formula; case; method; remark; bulk energy difference ΔE, parent phase minus monoclinic (P21/c) phase [meV per cation]
polar o-phase (Pca21) HfO₂ (011) film with 8 layers of metal ions and vacuum on both sides; polar axis: c, cell: 1x2 (74 Å²), adsorbates: OH⁻ (positive face) and H⁺ (negative face), pairs per cell: 3; one-shot HSE06 on r2SCAN+rVV10 orbitals and geometries; not checked against measurements; 71.9
polar o-phase (Pca21) ZrO₂ (111) film with 5 layers of metal ions and vacuum on both sides; c-axis polarization, 1 HCl added to each side of the slab, in-plane cell area 46 Å²; LDA on r2SCAN+rVV10 geometries; not checked against measurements; 40.1
a free-standing (211) film of 2 cation layers cut from antipolar orthorhombic (Pbca) Hf0.5Zr0.5O2; indexed on a 10.0 × 5.2 × 5.1 Å cell, Hf and Zr in alternate planes, bare; r2SCAN on r2SCAN+rVV10 geometries; not checked against measurements; 40.9